Computed values

hybrid DFT (HSE06) gives Mg₂TiO₃ (space group P6₃/mmc) a computed smallest direct gap of 2.27 eV.

DFT (r2SCAN) predicts that Pd₂Tl (space group Pnma) has a total magnetic moment per atom of 0.00 Bohr magnetons per atom.

r2SCAN+rVV10 gives the K₃Ag₃Bi₂ (0001) surface (space group R-3m) an ionization energy calculated with the slab's functional of 3.12 eV and an EA (slab functional) of 1.89 eV.

HSE06+D3 predicts that LiPbOBr (space group P4/nmm) has a computed smallest direct gap of 2.89 eV, a density of 6.25 g/cm^3 and an energy relative to competing phases of 124 meV/atom.

DFT (PBE) predicts that the (211) surface of BaAu (space group Pm-3m) has a surface energy σ of 0.42 J/m2.

r2SCAN+rVV10 predicts that Zr3Al (space group Pm-3m) has a total magnetic moment per atom of 0.00 Bohr magnetons per atom.

vdW-DF-cx predicts that LaInI (space group P-3m1) has a ΔEf of -1.01 eV per atom.

r2SCAN+rVV10 gives the Na₂HfPtSb₂ (001) surface (space group P-4m2) a surface energy σ of 0.32 J/m2.

DFT (r2SCAN) gives TaP₂ (space group C2/m) a ΔEf of -0.75 eV per atom.

DFT (r2SCAN) gives orthorhombic Ca₂Si (space group Pnma) an average volume per atom of 27.5 A^3/atom.

DFT (r2SCAN) predicts that AcAuSb (space group P6₃/mmc) has a total magnetic moment per atom of 0.00 Bohr magnetons per atom.

DFT (r2SCAN) predicts that LaMgAl₄ (space group F-43m) has a total magnetic moment per atom of 0.00 Bohr magnetons per atom.

DFT (r2SCAN) predicts that KPaF6 (space group Cmme) has an average volume per atom of 16.8 A^3/atom.

VASP (PBEsol) gives Cu2O, doped with 10^18 cm⁻³ Na and 10^18.5 cm⁻³ S, grown at 1100 °C with anion share 0.4 an acceptor transition level relative to the VBM of 0.145 eV.

DFT (r2SCAN) predicts that ScAlO3 (space group R3c) (remark: without LO-TO splitting) has a highest-frequency Γ mode without LO–TO splitting of 719 1/cm.

DFT (r2SCAN) predicts that the TiNb₇B₈S₈ (0001) surface (space group R3m) has a surface energy σ of 0.04 J/m2.